Calculated properties

a-InGaZnO4, In atom (bonded to 6 O; 3.89 Å from the defect) at interstitial H (charge -1; as a hydroxyl; nearest metals In at 2.5 Å, In at 2.5 Å, In at 2.6 Å, Zn at 2.9 Å and Ga at 3.1 Å) by LAK on r2SCAN geometries (remark: such values missed their lab check, which had only other elements; a learned potential made the glass; metals trap two of the electrons, and in HSE06 such forms are almost never as stable as charge +1; includes a lasting rearrangement of the glass) -> quadrupole coupling C_Q of ¹¹⁵In -151 MHz